DFT results

(01-12)-oriented InF3 surface, reaction In* + F* + C2H6(g) → In(C2H5)* + HF(g) at a top In atom (originally bonded to 6 F), 1.17 nm² surface cell by ωB97M-V//r2SCAN+rVV10 (remark: not checked against measurements; a state may be metastable) -> reaction energy of the ligand's uptake 1.49 eV
dimerized Si(100) (2×1) fully covered by OH/H pairs, one per dimer, with the OH groups in line along one side of the row, surface Si atom (bonded to O and 2 Si, and to O of the adsorbate; 1.4 Å below the adsorbate-free surface's top heavy atom) beside reacted butanal (inserted into a surface Si-Si bond), adsorbed at an areal density of 0.85/nm² by PBEsol ΔSCF on r2SCAN+rVV10 geometries (remark: other products may be lower) -> core-level Si 2p3/2 binding energy (from the vacuum level of the adsorbate-free surface, calibrated to one measured line) 105.14 eV, core-level Si 2p3/2 binding-energy shift (relative to the substrate's own line) 1.43 eV
wurtzite GaN in P63mc, W on Ga's site, net spin 0 μB at charge +3 and 1 μB at charge +2 by HISS (remark: such values missed their lab check) -> vertical emission energy if radiative (electron capture at charge +3) 1.65 eV, vertical photoionization energy (electron release from charge +2) 3.11 eV, vertical emission energy if radiative (hole capture at charge +2) 0.94 eV, vertical photoionization energy (hole release from charge +3) 2.41 eV
single Ga atom on freestanding 1T-TiS2 monolayer with two S vacancies at nearest sites on opposite faces, relaxed adsorption geometry by r2SCAN+rVV10 (remark: this method missed its lab check) -> distance from the sheet's mid-plane 3.17 Å
step in which adsorbed Ti(NH2)F2 and adsorbed H react to give adsorbed Ti(NH2)F and adsorbed HF on N/Ti-terminated TiN(100) by harmonic transition-state theory on optB88-vdW//rev-vdW-DF2 (remark: the same calculation in rev-vdW-DF2 missed its lab check on barriers; freeing the products takes more than this barrier; a reactant or product has no intact minimum) -> log10 of the forward rate constant in s⁻¹ (200 °C, per site at unit coverages) -5.9, log10 of the forward rate constant in s⁻¹ (300 °C, per site at unit coverages) -2.7, log10 of the forward rate constant in s⁻¹ (400 °C, per site at unit coverages) -0.4
gaseous Al2C12H38N4 in the saturated vapor over solid Al(tmeda)H3, chain-type crystal, SG P21/c, 4 f.u./primitive cell by rev-vdW-DF2 (remark: this method missed its lab check on differences between like compounds; melting and decomposition are ignored; this method overstates metal-organics' vapor pressures, on average over tenfold; this functional's sublimation energies depend on the pseudopotentials) -> mole fraction (at the temperature where the vapor pressure is 1 Torr) 5.8e-06
metal-ferroelectric-metal stack of (001)-oriented P4mm BaTiO3 and Pd(001) electrodes at zero bias, 17 cation planes thick, ending in TiO2, fcc Pd strained to fit the film, abrupt single-domain model, at the interface that the polarization points toward by r2SCAN+rVV10 (remark: not checked against measurements) -> distance from the film's outermost cations to the electrode's first plane 2.05 Å, buckling of the electrode's first plane 0.00 Å, Bader charge of the nearer half of the electrode -0.03 e/nm², mean Bader charge of the film's outermost O -1.18 e, greatest height of the film's O beyond its outermost cations -0.09 Å
symmetric tilt boundary on the (10-15) plane of hcp zirconium, rotation axis [1-210] by LAK + Landauer transport (remark: the same calculation in r2SCAN missed its lab check) -> specific resistance 2.35 fΩ m², mean electron reflection probability 56.6 %, Landauer conductance per area 0.2407 ×10¹⁵ S/m²
HF-induced Si–C bond scission in SiF3–CH3 (low-k OSG cluster model) in water, with 6 extra explicit water molecules and 1 M etchant, via an associative route by ωB97M-V/SMD//B3LYP-D4 (remark: this method missed its lab check) -> electronic energy of the product complex relative to the separated reactants -146.1 kJ/mol
Rh(211) with adsorbed C2H2 by r2SCAN+rVV10//rev-vdW-DF2 (remark: the same calculation in rev-vdW-DF2 missed its lab check; the slab's lower magnetic state isn't used) -> adsorption energy (negative if bound) -3.50 eV, formation energy (against CH4(g) and H2(g)) 1.41 eV
the gas-phase reaction AlH2(OtBu) → AlH2 + OtBu by a collision-limit estimate on ωB97M(2)//PBE0-D3(BJ) (remark: not checked against measurements) -> log10 of an upper bound on the high-pressure rate constant in s⁻¹ (200 °C) -35.9, log10 of an upper bound on the high-pressure rate constant in s⁻¹ (300 °C) -26.4, log10 of an upper bound on the high-pressure rate constant in s⁻¹ (400 °C) -19.7
GaAs, carbon interstitial defect (C_i), charge +1, spin 1/2, about C2v symmetry, nucleus: As with 4 Ga at 2.36 to 2.48 Å, 3.53 Å from the atom with the most spin, mean of 2 alike by DD-PBE0 on HSE06 geometries -> quadrupole coupling eQVzz/h of ⁷⁵As 39.5 MHz, net spin on the atom (in its Voronoi cell) 0.026 electrons
substitutional C at the Ir site 0.8 Å below the Si-terminated IrSi(011) surface, axis convention b < a < c, C relaxes away from the substitutional site by BEEF-vdW on rescaled rev-vdW-DF2 geometries (remark: the same calculation in rev-vdW-DF2 missed its lab check on pure metals) -> substitution energy (C taken from gaseous CH4 minus 2 H2, Ir returned to solid Ir) 4.12 eV
gaseous TiFCl3, name: trichlorofluorotitanium by B2GP-PLYP-D3(BJ)//ωB97X-D3(BJ) (remark: not checked against measurements) -> adiabatic ionization energy 11.44 eV, vertical electron affinity 1.90 eV, adiabatic electron affinity 2.55 eV, anion vertical detachment energy 3.02 eV
4-layer stack of InSe in AbbA BccB CbbC BccB stacking, bottom-up stacking notation, uppercase anions by rev-vdW-DF2 (remark: not checked against measurements) -> valence band maximum relative to the vacuum above -5.656 eV, conduction band minimum relative to the vacuum above -5.036 eV
monoclinic ZrO2 in P21/c, Cl on O's site next to F on O's site, in its lowest form at each charge by DD-r2SCAN (remark: not checked against measurements) -> lowest principal value of the elastic dipole (positive if it expands the crystal) (charge +2, Fermi level at the valence band top) -3.3 eV, middle principal value of the elastic dipole (positive if it expands the crystal) (charge +2, Fermi level at the valence band top) 6.2 eV, highest principal value of the elastic dipole (positive if it expands the crystal) (charge +2, Fermi level at the valence band top) 21.6 eV
amorphous InGaZnO4 generated with a cooling rate of 270 K/ps, O atom (bonded to 1 In, 1 Ga and 1 Zn; 3.34 Å from the defect) at interstitial H (charge +1; as a hydroxyl; nearest metals In at 2.4 Å, In at 2.6 Å, Zn at 2.8 Å, Zn at 2.8 Å and Ga at 2.8 Å) by LAK on r2SCAN geometries (remark: such values missed their lab check; a learned potential made the glass) -> quadrupole coupling C_Q of ¹⁷O 5.13 MHz
unmodified molybdenum (110), ordered monolayer of the thiol C12H26S (R-SH → RS* + ½ H2, R = dodecyl), coverage 4.77 molecules nm⁻², 1 per surface cell by r2SCAN+rVV10 on rev-vdW-DF2 geometries (remark: this kind of calculation missed its lab check; such changes were mostly too negative) -> change in work function on coating -2.12 eV
decomposition of adsorbed Al(N(CH3)2)F to surface-bound Al(N(CH3)2) and an adsorbed fluorine atom on the Al/Ni-terminated (110) surface of NiAl by RPBE//rev-vdW-DF2 (remark: this method puts whole depositions too far uphill) -> reaction energy (each species adsorbed separately) 0.81 eV
SiO2 on (1-100)-oriented GaN, mean line of the regular Ga atoms inside the GaN in a stack by PBEsol ΔSCF on HSE06 geometries (remark: one small model of the interface) -> difference of the Ga 2p binding energy from that of gaseous GaCl3 (the solid's counted from the valence band maximum of GaN, and the gas's from the vacuum level) -10.19 eV
non-crystalline In–Ga–Zn oxide with [In]:[Ga]:[Zn] = 1:3:6, Zn atom (bonded to 3 O; 2.72 Å from the defect) at an O vacancy (charge +2; the missing O was bonded to 4 Zn; nearest metals Zn at 2.2 Å, Zn at 2.3 Å, Zn at 2.5 Å, Zn at 2.6 Å and Zn at 2.7 Å) by LAK on r2SCAN geometries (remark: such values missed their lab check; a learned potential made the glass) -> quadrupole coupling C_Q of ⁶⁷Zn 51.3 MHz
amorphous SiO2 with one OH group per six Si atoms (Si36O75H6 model), reaction Si-OH + NH3 → Si-NH2 + H2O of one molecule with one Si-OH bond, for a single site chosen for its low-energy transition state, bond length 1.61 Å, the Si under attack bound to 4 O and the departing O to 1 H and 1 Si at 125° to that bond by transition-state theory on r2SCAN+rVV10 (remark: not checked against measurements; the glass is a bond-switching model; other bonds change too; may be several orders of magnitude too high; rough, as the saddle's unstable mode wasn't resolved; no tunnelling or back reaction) -> log10 of the rate per bond in s⁻¹ (in equilibrium with the gas at 1 bar, 25 °C) -12.8
first transition state in the aqueous oxidation of the Si-H bond of Si(SiH3)(OH)2-H (a cluster model of silicon) by HO2⁻, 3 further explicit waters, etchant at 1 mol/L, multistep oxidation; at this point: Si-O forms by B3LYP-D4/C-PCM -> Si-H distance (bond to the leaving group) 1.508 Å, magnitude of the imaginary frequency 88 cm-1, Si-O distance (forming bond) 2.247 Å, angle between the forming bond and the bond to the leaving group 177 degrees
4H-SiC, tantalum-on-silicon substitution (TaSi), charge-state-specific ground-state geometry by r2SCAN meta-GGA (remark: not checked against measurements) -> relaxation volume (charge +1, Fermi level at the valence band top) 7.3 Å³, relaxation volume (charge +1, Fermi level at the conduction band bottom) 7.7 Å³, slope of the formation energy with tensile biaxial strain in the (001) plane (charge +1, Fermi level at the valence band top) -265 meV/%, slope of the formation energy with tensile strain under uniaxial stress along [100] (charge +1, Fermi level at the valence band top) -106 meV/%
(001)-oriented CuCl2 surface, ligand transfer Cl* + Al(CH3)3 → CH3* + AlCl(CH3)2, which hands CH3 to a top Cu atom (originally bonded to 4 Cl), 1.67 nm² surface cell by transition-state theory on r2SCAN+rVV10 (remark: this method missed its lab check on barriers; a higher saddle may lie on the way; a lower magnetic state may exist; a lower path may exist; a spin crossing wasn't calculated; its electronic state is in doubt) -> log10 of the rate of crossing the barrier in s⁻¹ (from the gas at 1 Torr, per free site, 150 °C) -5.7, log10 of the rate of crossing the barrier in s⁻¹ (from the gas at 1 Torr, per free site, 250 °C) -4.5, log10 of the rate of crossing the barrier in s⁻¹ (from the gas at 1 Torr, per free site, 350 °C) -3.7, log10 of the rate constant of crossing the barrier in s⁻¹ (from the adsorbed state, 150 °C) 0.8, log10 of the rate constant of crossing the barrier in s⁻¹ (from the adsorbed state, 250 °C) 2.9, log10 of the rate constant of crossing the barrier in s⁻¹ (from the adsorbed state, 350 °C) 4.4
baddeleyite-type HfO2, selenium-on-oxygen substitution (SeO), O site type: 4 × Hf at mean 2.20 Å, spin polarization 0 μB at q = +4 and 1 μB at q = +3, metastable minimum used for q = +3 by HISS (remark: it has rearranged away from the named sites; one charge is never the lowest (negative U); an unsure charge correction; the host also self-traps holes; such barriers missed their lab check, and real ones can be far lower) -> classical capture barrier from the configuration-coordinate curves (hole capture at charge +3) 0.11 eV, Marcus capture barrier (hole capture at charge +3) 0.10 eV
C in place of Si close to the boundary between the SiO2 film and the 4H-SiC(1-100) substrate, 1.1 Å into the 4H-SiC from interface 1, at a site bonded to 3 C + 1 O by HSE06 hybrid DFT (remark: one site in one model; one charge is only metastable; this method missed its lab check) -> transition level above valence band of 4H-SiC (-1/-2) 3.34 eV, transition level below conduction band of 4H-SiC (-1/-2) -0.21 eV, transition level above valence band of amorphous SiO2 (-1/-2) 5.49 eV, transition level below conduction band of amorphous SiO2 (-1/-2) 1.98 eV
elementary step CHCHCH* + * → CHCHC* + H* on C54-TiSi2(111) with Si termination by RPBE//rev-vdW-DF2 -> activation barrier from the adsorbed reactant 1.60 eV
the fcc Cu(111) / B20 PtAl(001) junction, listed from the bottom up, matched at 17:4 surface cells, strained by up to 1.9%, each crystal's close-packed rows turned from the last one's by 6° by PBEsol + Landauer transport (remark: the same calculation in r2SCAN missed its lab check on sharp joins of pure metals; an idealized interface) -> specific resistance 6.32 fΩ m², mean electron reflection probability (incident from the lower Cu) 90.1 %, mean electron reflection probability (incident from the upper PtAl) 48.6 %, Landauer conductance per area 0.1097 ×10¹⁵ S/m²
Si2ON2 in Cmc21, #36, vanadium-on-silicon substitution, Δμ_i = 0 for all elements, relative to the elemental phases by r2SCAN with HSE06 band edges (remark: not checked against measurements) -> formation energy with Fermi level in mid gap 1.82 eV, most stable charge with Fermi level in mid gap 0.00 e
clean TiO2-terminated (001) surface of tetragonal SrTiO3, etch step HBr(g) → Br (on 1 Ti) + H (on 1 O) (HBr splitting its H-Br bond, starting over Ti and O), 1.21 nm² surface cell by r2SCAN+rVV10 -> zero-point correction to the reaction energy (from the separated reactants to the product) 0.17 eV
beta-Ga2O3, cerium-on-gallium substitution (CeGa), Wyckoff position 4i, 6-fold coordinated by O, average bond length 2.00 Å by r2SCAN meta-GGA -> unpaired electrons (charge +1) 0.0, unpaired electrons (charge 0) 1